1. AgBiSF$_2$ (Cmcm), point defect Te$_{S}$, 1 in 6: DFT-r2SCAN (remark: doubtful) b lattice parameter 14.64 angstrom
2. PbSnSSe (C2/m): DFT-r2SCAN b lattice parameter 4.242 angstrom, c-axis length 14.07 angstrom, average nearest-neighbor distance around Se (CN = 6) 3.038 angstrom
3. Bi$_2$Sb$_2$Ga$_2$Te$_9$, point defect Sn$_{Sb}$ in a sheet, 1 in 4: DFT-r2SCAN (remark: doubtful: the cells may differ in a second way, such as a distortion that only some of them made, so their differences needn't come from the stated change) b lattice parameter 11.49 angstrom
4. MgH$_4$O$_2$Br$_2$ (C2/m): DFT-PBEsol (remark: doubtful) b lattice parameter 8.510 angstrom
5. K2Li4AsSb (Pmm2), Ba substituting for K (site 2 of 2), 1 in 8: DFT-r2SCAN (remark: doubtful) b lattice parameter 6.677 angstrom, c-axis length 6.641 angstrom
6. CaSn$_3$S$_4$ (Cmmm), point defect As$_{S}$ (next to 2 Ca and 4 Sn), 1 in 16: DFT-r2SCAN b lattice parameter 11.55 angstrom, c-axis length 4.093 angstrom, mean dopant-site bond length (CN = 6) 2.902 angstrom
7. GaSc$_2$N$_3$ (Imm2): DFT-HSE06 b lattice parameter 10.11 angstrom, D$_{calc}$ 4.157 g cm⁻³, ⟨d$_{NN}$⟩ 2.017 angstrom, average nearest-neighbor distance around Sc (CN = 4) 2.094 angstrom
8. MgCu$_3$O$_4$ (Cmmm): DFT-r2SCAN (remark: doubtful) b lattice parameter 9.763 angstrom
9. Li2SnGeS4 (Cm), Sb substituting for Ge, 1 in 4: DFT-r2SCAN b lattice parameter 9.312 angstrom, c-axis length 5.902 angstrom, mean dopant-site bond length (CN = 4) 2.474 angstrom, volume change per atom 2.763 %
10. MgB$_4$ (Pnma), point defect P$_{B}$ (6-fold site), 1 in 32: DFT-r2SCAN b lattice parameter 4.436 angstrom, mean dopant-site bond length (CN = 6) 1.945 angstrom, volume change per atom 2.755 %
11. HgZnC$_4$N$_4$S$_4$ (P1), point defect Te$_{S}$, 1 in 8: DFT-r2SCAN b lattice parameter 8.279 angstrom, average distance from the dopant site to its nearest neighbor 2.030 angstrom, volume change per atom 5.583 %
12. gamma-TeO2 (P212121), Br substituting for O (next to 1 Te), 1 in 16: DFT-HSE06 (remark: doubtful: two programs disagree under PBEsol) b lattice parameter 5.272 angstrom
13. GaAl2B2N5 (Imm2), Si substituting for Ga, 1 in 5: DFT-r2SCAN b lattice parameter 14.25 angstrom
14. β-BeH$_2$O$_2$, point defect B$_{Be}$, 1 in 8: DFT-r2SCAN b lattice parameter 4.678 angstrom, c-axis length 7.004 angstrom, mean dopant-site bond length (CN = 4) 1.482 angstrom, volume change per atom 3.976 %
15. AgC$_4$N$_3$ (Ima2), point defect Br$_{Ag}$, 1 in 4: r2SCAN+rVV10 (remark: doubtful) b lattice parameter 9.610 angstrom
16. Ag$_3$ScBi$_2$ (C2/m): DFT-PBEsol (remark: doubtful) b lattice parameter 4.644 angstrom
17. Rb3LiAg2Bi2 (Pm): DFT-HSE06 b lattice parameter 6.138 angstrom, c-axis length 6.964 angstrom, D$_{calc}$ 4.973 g cm⁻³, ⟨d$_{NN}$⟩ 3.150 angstrom, average nearest-neighbor distance around Bi (CN = 2) 2.792 angstrom
18. Ag$_6$Zn$_6$Sn (C2/m), point defect Mg$_{Zn}$ (site 1 of 2), 1 in 12: DFT-r2SCAN b lattice parameter 9.062 angstrom, c-axis length 5.132 angstrom, mean dopant-site bond length (CN = 10) 2.799 angstrom, volume change per atom 1.451 %
19. FrNa$_2$Bi (Pmmn): DFT-r2SCAN (remark: doubtful) b lattice parameter 7.755 angstrom, c-axis length 7.924 angstrom
20. Sr10Si10O (C2/m): DFT-r2SCAN b lattice parameter 12.88 angstrom, c-axis length 4.839 angstrom
21. Na$_2$AcSbTe$_4$ (P2/m), point defect Bi$_{Te}$ (next to 2 Ac, 3 Na and 1 Sb), 1 in 16: DFT-r2SCAN (remark: doubtful: the cells may differ in a second way, such as a distortion that only some of them made, so their differences needn't come from the stated change) b lattice parameter 4.711 angstrom, volume change per atom 1.922 %
22. V$_3$Ni$_2$ (Fmmm): DFT-r2SCAN (remark: doubtful: the cells may differ in a second way, such as a distortion that only some of them made, so their differences needn't come from the stated change) b lattice parameter 3.719 angstrom
23. SrCl$_4$ (P$\bar{1}$): DFT-r2SCAN (remark: doubtful) b lattice parameter 7.848 angstrom
24. ZnN$_6$ (C2), point defect F$_{N}$ (site 4 of 8), 8.33% F: DFT-HSE06 (remark: doubtful) b lattice parameter 5.720 angstrom